First-principles data

We ran r2SCAN+rVV10 on triclinic WSb2Se5 (#1) and found that its atomic volume is 26.8 A^3/atom.

We ran DFT-r2SCAN on orthorhombic Th2FeRuC2H2 (#47) and found that its atomic volume is 13.4 A^3/atom.

When HfNbO4 (I41md) is calculated with DFT-PBEsol, the atomic volume is 12.1 A^3/atom.

When PtC (P3) is calculated with r2SCAN+rVV10, the atomic volume is 12.2 A^3/atom.

We ran r2SCAN+U on monoclinic Li9Fe6CrP8O32 (#6) and found that its atomic volume is 10.2 A^3/atom.

When LaSc2Ge3 (P-1) is calculated with DFT-r2SCAN, the atomic volume is 21.9 A^3/atom.

We ran r2SCANh on trigonal PtLi2S3 (#162) and found that its atomic volume is 16.2 A^3/atom.

When trigonal GaNiTe2 (#156) is calculated with r2SCAN+rVV10, the atomic volume is 24.9 A^3/atom.

When NaTi(CN2)2 (Pbcn) is calculated with DFT-r2SCAN, the atomic volume is 11.8 A^3/atom.

When KCuS (I4/mmm) is calculated with r2SCAN+rVV10, the atomic volume is 29.2 A^3/atom.

We ran DFT-r2SCAN on trigonal V2Si3C3H2S4 (#156) and found that its atomic volume is 13.8 A^3/atom.

We ran r2SCAN+rVV10 on rhombohedral TiLaAs2 (#166) and found that its atomic volume is 22.4 A^3/atom.

We ran DFT-r2SCAN on ZrTi2Cu (Cmcm) and found that its atomic volume is 17.4 A^3/atom.

We ran r2SCAN+rVV10 on KPbP (R3m) (no spin) and found that its atomic volume is 30.7 A^3/atom.

We ran DFT-r2SCAN on monoclinic RhYLa2O6 (#7) and found that its atomic volume is 13.8 A^3/atom.

We ran DFT-r2SCAN on TiRuO4 (P-421m) and found that its atomic volume is 10.5 A^3/atom.

We ran DFT-r2SCAN on monoclinic Pd5Ni2Te (#12) and found that its atomic volume is 15.1 A^3/atom.

When orthorhombic Mn2F7 (#65) is calculated with r2SCAN+U, the atomic volume is 12.6 A^3/atom.

We ran DFT-HSE06 on cubic FeCsO2 (#198) and found that its atomic volume is 18.9 A^3/atom.

When monoclinic LaGeO6P (#14) is calculated with r2SCAN+rVV10, the atomic volume is 12.3 A^3/atom.

When hexagonal Mg5SiP2 (#194) is calculated with r2SCAN+rVV10, the atomic volume is 21.1 A^3/atom.

We ran DFT-r2SCAN on monoclinic ZnBaSb2O5 (#15) and found that its atomic volume is 17.9 A^3/atom.

When monoclinic VRuYO6 (#7) is calculated with DFT-r2SCAN, the atomic volume is 12.2 A^3/atom.

We ran DFT-r2SCAN on tetragonal Fe3ErN4 (#123) and found that its atomic volume is 11.7 A^3/atom.

When AgCuPtS2 (P2) is calculated with r2SCAN+rVV10, the atomic volume is 17.4 A^3/atom.

We ran r2SCAN+rVV10 on rhombohedral CoMo3P4 (#166) and found that its atomic volume is 14.3 A^3/atom.

We ran DFT-r2SCAN on GeIrO4 (Cmmm) and found that its atomic volume is 10.1 A^3/atom.

When hexagonal AuBaAs (#194) is calculated with HSEsol, the atomic volume is 26.5 A^3/atom.

When YAg2ScO4 (P2/c) is calculated with DFT-r2SCAN, the atomic volume is 15.1 A^3/atom.

We ran DFT-r2SCAN on hexagonal AlGe3MoN5 (#186) and found that its atomic volume is 12.3 A^3/atom.

When cubic VMg3O4 (#221) is calculated with r2SCAN+U, the atomic volume is 9.6 A^3/atom.

When monoclinic OsNdSr2O6 (#12) is calculated with DFT-r2SCAN, the atomic volume is 14.6 A^3/atom.